Calculated properties

Formula, Space group, Case, Theory, Remark, Result
Mn2GeSe4, I-42m, -2.4% uniaxial strain along [001], HSE06, -, total magnetic moment per atom 0.00 μB per atom
CIN, "R3m, no. 160", -, rVV10, -, average volume per atom 24.8 Å3/atom
Li3Ga, "Fm-3m, no. 225", -, PBEsol, -, N(E) within ~0.2 eV of E_F 0.393 states/eV per atom; average v_F 8.130 10⁵ m/s
YbAg2, Fd-3m, -, r2SCAN, -, mass density 10.19 g/cm3; mean NN distance 2.981 angstrom; unit cell dimension a 7.973 angstrom; average Ag-site bond length (6 nearest neighbors) 2.819 angstrom
WAl8, I4/mmm, "+2% biaxial strain in the (001) plane, other dimensions held", MN12-L, -, N(E) within ~0.2 eV of E_F 0.467 states/eV per atom
Hf5N4, "I4/m, no. 87", -2.4% biaxial strain in the (110) plane, r2SCAN, "doubtful: the k-mesh, or the interpolation on it, may be too coarse", N(E) within ~0.2 eV of E_F 0.430 states/eV per atom
Ru4CuGa5, "P4/mmm, no. 123", -, PBEsol+DMFT, -, largest persistent d-electron local moment in the paramagnet 0.158 Bohr magnetons; largest instantaneous d-shell magnetic moment 1.461 Bohr magnetons; quasiparticle mass renormalization 1.190
Ta4Ir5Sb5, I-4, -, PBEsol, -, directionally averaged hole effective mass (harmonic mean) 0.750 m0
Zr4HfAlN6, C2/m, -, HSE06, -, average volume per atom 12.8 Å3/atom
Pb3Sn2Se5, "I4/mmm, no. 139", +1% biaxial strain in the (001) plane, HSE06, -, calculated band gap 0.22 eV
BiSe2, C2/m, "+1.5% biaxial strain in the (001) plane, other dimensions held", LDA, -, calculated smallest direct gap 0.623 eV
C4H5BrClN3, "P-1, no. 2", at 1.5 GPa, HSE06+D3(BJ), doubtful, directionally averaged hole effective mass (harmonic mean) 1.365 m0
Y2Ag2MgGa2, "P1, no. 1", P1 order, TASK, -, calculated band gap 0.00 eV
Ti2IrPtNi2Tl2, "P-4m2, no. 115", -, HSE06, -, average volume per atom 15.6 Å3/atom
chalcopyrite magnesium germanium diarsenide, -, -, r2SCAN, -, average volume per atom 24.6 Å3/atom
NpAu2Ge2, I4/mmm, -, AM05, not the ground state, N(E) within ~0.2 eV of E_F 2.225 states/eV per atom; spin polarization around the Fermi energy 88.37 %; largest single-site spin moment (m_max) 3.882 Bohr magnetons